{"formula": "rhombohedral Y-Ru-Ni compound Y2Ru3Ni", "sg": "R-3m, #166", "case": "+1% biaxial strain in the (11-20) plane", "xc": "DFT (PBEsol)", "cell parameter a [Å]": 5.207, "unit-cell edge length c [Å]": 12.97, "D_calc [g/cm3]": 8.926, "average nearest-neighbor distance [Å]": 2.732, "minimum first-shell coordination distance d_min of Ni [Å]": 2.623, "longest Ni–neighbour distance in the first coordination sphere [Å]": 2.637}
{"formula": "CoCuIn", "sg": "P3m1", "case": "+0.5% biaxial strain in the (0001) plane", "xc": "DFT (PBE)", "mean density of states in a window of roughly ±0.2 eV centred on E_F [states/eV per atom]": 0.747}
{"formula": "Rb3Bi2", "sg": "C2/c", "xc": "PET-OMAD-S (machine-learned potential)", "ΔE_f [eV/atom]": -0.3}
{"formula": "monoclinic ordered Sn0.5Ge0.5C", "sg": "Cm, #8", "case": "-0.5% biaxial strain in the (001) plane", "xc": "PET-MAD-S 1.6 (machine-learned potential)", "strain-induced change in total energy [meV per atom]": 0.865, "mean biaxial stress (tension positive) [GPa]": -2.035}